First-principles data

rhombohedral NaIrF6 (space group R-3m) | LDA | density of states N(E) averaged over approximately E_F ± 0.2 eV 0.793 states/eV per atom | DOS spin polarization near E_F -99.81 % | highest spin moment of any atom 0.848 μB
monoclinic AgCdAlTe3 (space group Cm) | HSE06 | unit cell dimension a 14.93 Å | b-axis lattice constant 4.453 Å | c-axis lattice parameter 6.481 Å | volumetric mass density 5.390 g/cm³ | average nearest-neighbor distance 2.676 Å | conventional unit cell angle β 115.7 °
orthorhombic Mg2CdS2Te (space group Cmc21), at the lattice parameters of Mg2ZnS2Te | HSE06 | computed band-gap energy 3.33 eV
trigonal Li2CdSTe (space group P3m1), under biaxial strain of +4.5% in the (0001) plane | r2SCAN | E_strain 18.93 meV/atom | ⟨σ_∥⟩ (tension positive) 2.826 GPa
tetragonal Y3Rh2Au (space group P4/mmm) | LDA (remark: doubtful: it includes the strain energy of another functional's geometry) | enthalpy of formation -0.84 eV atom⁻¹
orthorhombic NiSi (space group Pmmn), sheared by +3.38% between the [001] and [010] axes | WC | density of states N(E) averaged over approximately E_F ± 0.2 eV 0.282 states/eV per atom | avg. Fermi velocity v_F 5.813 10⁵ m/s | E_strain 5.052 meV/atom | τ 4.217 GPa
tetragonal VCuGa2 (space group P4/mmm) | N12 | enthalpy of formation -0.30 eV atom⁻¹
cubic RhCo3C (space group Pm-3m) | PBEsol | density of states N(E) averaged over approximately E_F ± 0.2 eV 1.627 states/eV per atom | DOS spin polarization near E_F -31.09 % | arithmetic mean of the Voigt and Reuss shear moduli 89.07 GPa | Hill-averaged Young's modulus 234.0 GPa | single-crystal elastic constant C11 373.9 GPa | single-crystal elastic constant C12 126.9 GPa
triclinic C12H16Cl4N2O6Pt (space group P-1), P = 8 GPa | rVV10 (remark: doubtful: the cell isn't fully relaxed) | hole eff. mass (directional harmonic avg.) 2.050 mₑ
Cu3Ta13 (space group Amm2) | EAM (force field) | arithmetic mean of the Voigt and Reuss shear moduli 53.72 GPa | Hill-averaged Young's modulus 143.7 GPa | Poisson's ratio (Hill) 0.338 | longitudinal acoustic velocity (polycrystalline average) 3.755 km/s | transverse sound velocity v_t of the polycrystalline aggregate 1.858 km/s | Debye characteristic temperature from elastic data 241.7 K
monoclinic Sr2Ni2SnSi3 (space group Cm), ε_[100] = -0.75%, uniaxial | HSE06 | computed band-gap energy 0.00 eV
trigonal RbCuAlF6 (space group P312) | rSCAN | DOS spin polarization near E_F -100 % | highest spin moment of any atom 0.780 μB
HfZr2TiO8 (space group C222), -3% biaxial strain in the (010) plane | G0W0+BSE | exciton binding energy (lowest direct state) 0.727 eV | lowest dipole-allowed exciton energy 4.716 eV | refractive index n at 589 nm with electron-hole interaction 2.154
trigonal KAgPtF6 (space group P312), under biaxial strain of -2% in the (0001) plane | PET-OMat-S (machine-learned potential) | E_strain 2.467 meV/atom | ⟨σ_∥⟩ (tension positive) -1.040 GPa
Hf2TiSiO8 (space group P2/m) | rev-vdW-DF2 | hole eff. mass (directional harmonic avg.) 1.896 mₑ
K2AgBr7 (space group I4/mmm) | PBEsol | enthalpy of formation -0.90 eV atom⁻¹
orthorhombic RuCu3Al8 (space group C222), under biaxial strain of +3.6% in the (010) plane | PBEsol | average volume per atom 15.4 A^3/atom
orthorhombic HgMg2Te3 (space group Imm2) | PBEsol (remark: doubtful) | static dielectric constant ε_0 11.3
CoPtNi6 (space group P-6m2) | EAM (force field) | compression modulus 188 GPa
orthorhombic AlSe (space group Pnnm) | GW (G0W0@r2SCAN) | computed band-gap energy 2.64 eV
GaAs5Se6Te3 (space group P3m1), -1.5% biaxial strain in the (0001) plane | r2SCAN+D3(BJ) | average volume per atom 23.9 A^3/atom
hexagonal BaAuP (space group P-6m2), ε_[0001] = +0.5%, uniaxial | r2SCAN | density of states N(E) averaged over approximately E_F ± 0.2 eV 0.089 states/eV per atom | E_strain 0.109 meV/atom | uniaxial stress (+ tensile, − compressive) 0.401 GPa
CuGa4AlTe8 (space group P-42m) | PBEsol | average volume per atom 29.4 A^3/atom
monoclinic C10H24P2O4 (space group C2/m), ε_[001] = -2%, uniaxial | HSE06+D3(BJ) | computed band-gap energy 4.92 eV